Computed values

G0W0 with the Bethe-Salpeter equation (from r2SCAN) run on CsHg5Cl11 (C2/m) finished: energy of the lowest direct exciton by G0W0 and the Bethe-Salpeter equation = 4.51 eV, calculated binding energy of the exciton that the optical gap counts = 0.71 eV
G0W0 with the Bethe-Salpeter equation (from r2SCAN) run on Na2PdP2S6 (C2/m) finished: energy of the lowest direct exciton by G0W0 and the Bethe-Salpeter equation = 1.87 eV, binding energy of the lowest singlet exciton on G0W0's levels = 0.70 eV
G0W0 with the Bethe-Salpeter equation (from r2SCAN) run on ZCTC (I-4) finished: energy of the lowest direct exciton by G0W0 and the Bethe-Salpeter equation = 4.52 eV, calculated binding energy of the exciton that the optical gap counts = 1.47 eV
G0W0 with the Wannier-Mott model (from r2SCAN) run on GaNaOSe (P6_3/m) finished: energy of the lowest direct exciton by G0W0 and the Bethe-Salpeter equation = 4.38 eV
G0W0 with the Bethe-Salpeter equation (from r2SCAN) run on Al3In2K2F13 (P-1) finished: energy of the lowest direct exciton by G0W0 and the Bethe-Salpeter equation = 3.42 eV, calculated binding energy of the exciton that the optical gap counts = 1.04 eV
G0W0 with the Bethe-Salpeter equation (from r2SCAN) run on Sb2O6S (C2) finished: energy of the lowest direct exciton by G0W0 and the Bethe-Salpeter equation = 5.55 eV, calculated binding energy of the exciton that the optical gap counts = 0.87 eV
G0W0 with the Bethe-Salpeter equation (from r2SCAN) run on Ga2Mg2O5 (P2_1) finished: energy of the lowest direct exciton by G0W0 and the Bethe-Salpeter equation = 5.36 eV, calculated binding energy of the exciton that the optical gap counts = 0.59 eV
G0W0 with the Bethe-Salpeter equation (from r2SCAN) run on RbMgHF2 (P4/mmm) finished: energy of the lowest direct exciton by G0W0 and the Bethe-Salpeter equation = 8.10 eV, calculated binding energy of the exciton that the optical gap counts = 1.46 eV
G0W0 with the Bethe-Salpeter equation (from r2SCAN) run on VZnAgO4 (I-4) finished: energy of the lowest direct exciton by G0W0 and the Bethe-Salpeter equation = 3.39 eV, calculated binding energy of the exciton that the optical gap counts = 0.95 eV
G0W0 with the Bethe-Salpeter equation (from r2SCAN) run on AlSbO3 (R-3) finished: energy of the lowest direct exciton by G0W0 and the Bethe-Salpeter equation = 5.10 eV, calculated binding energy of the exciton that the optical gap counts = 0.71 eV
G0W0 with the Wannier-Mott model (from r2SCAN) run on NaSiC2 (P-3m1) finished: energy of the lowest direct exciton by G0W0 and the Bethe-Salpeter equation = 2.37 eV
G0W0 with the Bethe-Salpeter equation (from r2SCAN) run on lead bismuth oxybromide (I4mm) finished: energy of the lowest direct exciton by G0W0 and the Bethe-Salpeter equation = 3.06 eV, calculated binding energy of the exciton that the optical gap counts = 0.19 eV